Simulation summary

nickel monosilicide (space group Pmmn) by r²SCAN → formation energy from the elements -0.41 eV atom⁻¹; vs measured: NiSi (Pnma): formation enthalpy -20.5 kcal/mol (298 K)
InAl2GaAs3Sb (space group Cm) by PET-OMAD-S (machine-learned potential) → formation energy from the elements -0.26 eV atom⁻¹
Nb4C4N (space group Cm) by GGA-PBE → formation energy from the elements -0.30 eV atom⁻¹
Sn3SiGe2C6 (space group Cm) by SCAN (remark: doubtful: it includes the strain energy of another functional's geometry) → formation energy from the elements 0.58 eV atom⁻¹
MgHg3Ge2Se8 (space group C2) by GGA-PBE → formation energy from the elements -0.37 eV atom⁻¹
Ga6N5As (space group P3m1) by DFT-LDA (remark: doubtful: it includes the strain energy of another functional's geometry) → formation energy from the elements -0.54 eV atom⁻¹
Li3MgAg4 (space group Im-3m) by PET-OMat-S (machine-learned potential) → formation energy from the elements -0.24 eV atom⁻¹
ordered Zr0.5Ti0.5Si (space group Pmc21) by DFT-LDA (remark: doubtful: it includes the strain energy of another functional's geometry) → formation energy from the elements -0.91 eV atom⁻¹
Pt3Se4Te2 (space group P3m1), free-standing 2D crystal, 1L by PBE+D3(BJ) → formation energy from the elements -0.29 eV atom⁻¹
InGaSe2 (space group R3m) by GGA-PBEsol (remark: doubtful: it includes the strain energy of another functional's geometry) → formation energy from the elements -0.50 eV atom⁻¹
2H-LiNbS2 by PET-OMat-S (machine-learned potential) → formation energy from the elements -1.32 eV atom⁻¹
LaYO2I2 (space group Imma) by optB88-vdW (remark: doubtful: it includes the strain energy of another functional's geometry) → formation energy from the elements -3.22 eV atom⁻¹
NiZnSn8 (space group C222) by GGA-PBE → formation energy from the elements -0.01 eV atom⁻¹
ZrSnSe4 (space group P2/m), sheet, 1 layer by DFT-LDA (remark: doubtful: it includes the strain energy of another functional's geometry) → formation energy from the elements -0.72 eV atom⁻¹
Hf3As2S3 (space group P-62m) by revPBE → formation energy from the elements -1.04 eV atom⁻¹
Ge4STeSe2, free-standing 2D crystal by DFT-LDA (remark: doubtful: it includes the strain energy of another functional's geometry) → formation energy from the elements -0.10 eV atom⁻¹
CaMgScGe2 (space group Cmmm) by GGA-PBEsol → formation energy from the elements -0.63 eV atom⁻¹
AlB2-type niobium diboride by PET-OMat-S (machine-learned potential) → formation energy from the elements -0.69 eV atom⁻¹; vs measured: formation enthalpy -59 kcal/mol (298 K)
FeCoNi (space group C2/m) by GGA-PBEsol → formation energy from the elements 0.00 eV atom⁻¹
VFe2Co (space group P4/mmm) by PW91 (remark: doubtful: it includes the strain energy of another functional's geometry) → formation energy from the elements -0.05 eV atom⁻¹
ordered Mg0.25Cd0.75O (space group Amm2) by r²SCAN → formation energy from the elements -1.57 eV atom⁻¹
YScNb2O8 (space group P2) by MACE-MPA-0+D3(BJ) (machine-learned potential) → formation energy from the elements -3.24 eV atom⁻¹
BiSb3Se2Te4 (space group R3m) by PET-OMat-S+D3(BJ) (machine-learned potential) → formation energy from the elements -0.19 eV atom⁻¹
ZrTaS2Se2 (space group Pm) by r2SCAN+D3(BJ) → formation energy from the elements -1.37 eV atom⁻¹